First-principles data

| compound | space group | case | functional | remark | result | experiment |
|---|---|---|---|---|---|---|
| Mg2SSe | F-43m, No. 216 | - | DFT (r2SCAN) | - | formation energy -1.55 eV per atom | - |
| InAlPAs | Pmm2 | - | GW (G₀W₀@PBE) | - | calculated smallest direct gap 1.823 eV | - |
| CoSe | P63/mmc, No. 194 | uniaxially strained by +1.5% along [0001] | PBE+rVV10L | doubtful | mean Fermi velocity 3.099 10⁵ m/s | - |
| Lu2NbO8Ta | C2, No. 5 | - | DFT (PBE) | - | formation energy -3.19 eV per atom | - |
| Ba2LaO6Sb | R-3, No. 148 | - | DFT (PBE) | - | formation energy -2.60 eV per atom | - |
| hcp Zn | P63/mmc, No. 194 | 6 GPa | DFT (PBEsol) | - | density of states within about 0.2 eV of the Fermi level 0.172 states/eV per atom; mean Fermi velocity 14.76 10⁵ m/s; melting point 913.0 K | Zn (P63/mmc) at ambient pressure: melting point = 420 °C, or 693 K (approximate) |
| NaRuO2 | R-3m | - | PET-OMat-S+D3(BJ) (machine-learned potential) | without LO-TO splitting | highest zone-center phonon frequency 491 cm⁻¹ | - |
| anti-Ruddlesden-Popper Ca4Sb2O | I4/mmm | -2% biaxial strain in the (001) plane | PBE+D4 | - | energy relative to the unstrained cell 7.788 meV/atom; mean in-plane stress, positive in tension -2.607 GPa | - |
| LiNaNbO6Ta | R3, No. 146 | uniaxially strained by -0.5% along [1-100] | DFT (PBE) | - | lattice constant a 5.370 Å; lattice constant c 13.95 Å; density 5.697 g/cm³; mean distance to the nearest neighbour 1.979 Å; shortest distance from O to its first shell of neighbours 1.897 Å; longest distance from O to its first shell of neighbours 2.319 Å | - |
| BC2Ti3 | I4/mmm, No. 139 | 16 GPa | DFT (PBEsol) | - | calculated band gap 0.00 eV | - |
| zincblende InP | - | - | DFT (PBE) | - | bulk modulus 60 GPa | bulk modulus = 71.1 GPa (zincblende, single crystal, 300 K, from measured elastic constants, ultrasonic wave velocities) |
| S3SeZn4 | Pm, No. 6 | - | DFT (r2SCAN) | - | volume 20.3 Å³ per atom | - |
| Cu6PtRh | P-6m2, No. 187 | - | r²SCAN+rVV10 | doubtful: it includes the strain energy of another functional's geometry | formation energy -0.04 eV per atom | - |
| Ba2O6RuSn | P4/mmm, No. 123 | +1% (001) biaxial strain | MACE-MPA-0 (machine-learned potential) | - | volume 14.3 Å³ per atom | - |
| As3Ga7InP5 | Cm, No. 8 | - | MACE-MPA-0 (machine-learned potential) | - | lowest optical phonon at the zone centre (negative if imaginary) 55.72 cm⁻¹ | - |
| InAl2B3N6 | Amm2 | - | PBE+D3(BJ) | - | calculated smallest direct gap 1.635 eV | - |
| O6Sc2SnSr | R32, No. 155 | - | DFT (PBEsol) | - | formation energy -2.77 eV per atom | - |
| IrRu11 | Pmm2, No. 25 | - | SevenNet-l3i5 (machine-learned potential) | - | lowest optical phonon at the zone centre (negative if imaginary) 60.25 cm⁻¹ | - |
| BaSnTi2O6 | P4mm | - | B3LYP | - | calculated band gap 2.74 eV | - |
| MoS3SeTa | P3m1, No. 156 | - | r²SCAN+D3(BJ) | - | formation energy -1.07 eV per atom | - |
| C2HfMo | P4/mmm, No. 123 | constrained to the TaMoC2 lattice | DFT (LDA) | - | density of states within about 0.2 eV of the Fermi level 0.380 states/eV per atom; mean Fermi velocity 6.864 10⁵ m/s | - |
| PdSn | Pnma, No. 62 | - | LAK | - | calculated band gap 0.00 eV | band gap = 0 eV (B31, a metal, no gap) |
| BiSbSeTe2 | R3m, No. 160 | +0.75% (0001) biaxial strain | PBE+D3(BJ) | - | lattice constant a 4.274 Å; lattice constant c 29.27 Å; density 7.152 g/cm³; mean distance to the nearest neighbour 3.024 Å; shortest distance from Bi to its first shell of neighbours 3.051 Å; longest distance from Bi to its first shell of neighbours 3.075 Å | - |
| N5Ti3V2 | R-3m, No. 166 | - | GFN1-xTB (tight binding) | - | volume 8.4 Å³ per atom | - |